Computed values

Calculations on an H atom (neighbours Zn at 1.74 Å (which has 4 O), In at 1.86 Å (4 O); nearest O at 2.71 and 2.72 Å) at an O vacancy holding one H (charge +1; as H on metal; the missing O was bonded to 1 In and 2 Zn; nearest metals Zn at 1.8 Å, In at 2.2 Å, Zn at 2.9 Å, Ga at 3.1 Å and Ga at 3.2 Å) in amorphous InGaZnO4 of low density (5.24 g/cm³) with r2SCAN (remark: such values missed their lab check, which had only other elements; a learned potential made the glass) yield a ²H quadrupole coupling constant C_Q of 0.051 MHz and an asymmetry parameter η of the electric field gradient tensor of 0.47.